Computed values

At the MACE-MPA-0 (machine-learned potential) level, tetragonal VZrCN (P4/nmm, no. 129) shows a bulk modulus B of 261 GPa.

At the DFT (PBEsol) level, orthorhombic copper germanium telluride (Imm2, no. 44) shows a mean atomic volume of 26.2 A^3/atom.

According to hybrid DFT (HSE06), orthorhombic In3GaAs3P (Pmm2, no. 25) has a computed bandgap of 0.64 eV.

At the PET-OMat-S+D3(BJ) (machine-learned potential) level, orthorhombic BiMoN3 (Pmc21, no. 26) shows a bulk modulus B of 84 GPa.

At the r2SCAN+D3(BJ)-ATM level, orthorhombic cadmium metavanadate (Amm2, no. 38) shows a computed minimum direct band gap of 2.089 eV.

According to DFT (PBEsol), tetragonal Al4Sn2TeS (I-4, no. 82) (remark: without LO-TO splitting) has a highest phonon wavenumber at q = 0 (without LO–TO splitting) of 335 cm⁻¹.

At the optB86b-vdW level, rhombohedral tetraphosphorus triselenide (R-3m, no. 166) shows a D(E) averaged from about 0.2 eV below to about 0.2 eV above E_F of 0.116 states/eV per atom.

According to DFT (PBEsol), cubic Rb3VSe4 (I-43m, no. 217) (remark: doubtful) has a relative permittivity ε_r (electronic contribution, averaged over directions) of 4.724 and a n_avg (long-wavelength limit, mean over directions) of 2.173.

At the BEEF-vdW level, Sc3HfAl8 (P3m1) shows a mean atomic volume of 17.8 A^3/atom.

At the DFT (r2SCAN) level, VTl2F4 (I4/mmm) (+2.4% biaxial strain in the (001) plane, other dimensions held) shows a lowest optical phonon frequency at Γ (imaginary shown as negative) of 20.33 cm⁻¹.

At the DFT (PBEsol) level, tetragonal TaRu2Cu (I-4m2, no. 119) shows a formation energy per atom of -0.03 eV/atom.

According to hybrid DFT (HSE06), tetragonal Pd5SnAs (P4/mmm, no. 123) has a computed bandgap of 0.00 eV.

At the MACE-MPA-0 (machine-learned potential) level, PdGa2 (Fm-3m) shows a mean atomic volume of 18.1 A^3/atom.

At the DFT (r2SCAN) level, rhombohedral ordered Ga0.5In0.5Bi (R3m, no. 160) shows a D(E) averaged from about 0.2 eV below to about 0.2 eV above E_F of 0.087 states/eV per atom.

At the SevenNet-l3i5 (machine-learned potential) level, orthorhombic TlInZnSiTe4 (I222, no. 23) (+1% uniaxial strain along [100]) shows a strain energy E_s of 0.469 meV per atom and a uniaxial stress (tension positive) of 0.471 GPa.

According to hybrid DFT (HSE06), rhombohedral LuGaAl2O6 (R3m, no. 160) has a computed bandgap of 4.64 eV.

At the revTPSS level, Sr2RuRhGe2 (P-4m2) shows a mean atomic volume of 22.4 A^3/atom.

According to DFT (PBEsol), rhombohedral SrCa3Ag6Ge2 (R3m, no. 160) (remark: doubtful: it relaxed to a cell whose proportions differ from the given one's by over 8%) has a formation energy per atom of -0.32 eV/atom.

At the DFT-LDA level, monoclinic CdZnHg2SeTe3 (Cm, no. 8) (remark: doubtful: the gap is so narrow that the bands may be crossed or inverted) shows a computed bandgap of 0.02 eV.

At the r2SCAN+SOC level, orthorhombic ZrV2C (Cmcm, no. 63) shows a D(E) averaged from about 0.2 eV below to about 0.2 eV above E_F of 0.691 states/eV per atom.

At the DFT (r2SCAN) level, tetragonal Mg2YSi2 (P4/mmm, no. 123) shows a computed bandgap of 0.00 eV.

According to HISS, orthorhombic W10CuAg (Immm, no. 71) has a mean atomic volume of 15.7 A^3/atom.

At the evGW0@r2SCAN level, NaFeO6Br (P312) (on the lattice of NaFeO6I) shows a computed bandgap of 1.85 eV.

According to DFT-LDA, monoclinic Hf2TeSe4S2 (C2, no. 5) has a hole effective mass (harmonic mean over directions) of 0.561 m0.

At the hybrid DFT (HSE06) level, Y6WO12 (R-3) (+2.4% uniaxial strain along [0001]) shows a ⟨ε_⊥⟩ of -0.619 %.

According to DFT (r2SCAN), monoclinic BaIn2TeSe3 (C2, no. 5) (remark: without LO-TO splitting) has a highest phonon wavenumber at q = 0 (without LO–TO splitting) of 231 cm⁻¹.

At the DFT (r2SCAN) level, monoclinic Sr2Pb3GeSb3As (Cm, no. 8) shows an average distance from Ge to its 6 nearest neighbors of 3.164 Å and an average distance from Pb to its 6 nearest neighbors of 3.281 Å.

At the PET-OMat-S (machine-learned potential) level, SnSi2 (I41/amd) (-2.25% biaxial strain in the (001) plane) shows an orientation-averaged phonon thermal conductivity at room temperature of 34.93 W/m-K, a κ_lat ⊥ c at room temperature of 39.66 W/m-K, a κ_ph ∥ c at room temperature of 25.47 W/m-K and a directionally averaged lattice thermal conductivity at room temperature without isotope scattering of 38.98 W/m-K.

According to hybrid DFT (HSE06), rhombohedral NaAu2AlF6 (R-3, no. 148) (on the lattice of NaAg2AlF6) has a computed minimum direct band gap of 2.723 eV.

At the hybrid DFT (HSE06) level, MgIn2ZrN4 (I-42m) (remark: doubtful) shows a formation energy per atom of -0.59 eV/atom.

According to DFT (r2SCAN), hexagonal WVRh6 (P-6m2, no. 187) has a phonon-induced electrical resistivity parallel to the basal plane at room temperature of 16.59 μΩ·cm, a phonon-limited resistivity along the c axis at room temperature of 14.66 μΩ·cm, an electron-phonon coupling strength λ of 0.348 and an electron MFP at room temperature of 8.163 nm.

According to hybrid DFT (HSE06), triclinic ordered ScTe1.75Se0.25 (P1, no. 1) has a formation energy per atom of -1.22 eV/atom.